DFT results

| Compound | Space group | Case | Method | Remark | ε_eng at peak tensile stress [%] |
|---|---|---|---|---|---|
| P | Cmce | black-phosphorus-type structure, axes a < c < b, in tension along [001], other stresses relaxed | optB88-vdW | not checked against measurements | 30 |
| Pt2Si | I4/mmm | in tension along [100], other stresses relaxed | DFT-PBEsol | not checked against measurements; the crystal gives way abruptly | 8.8 |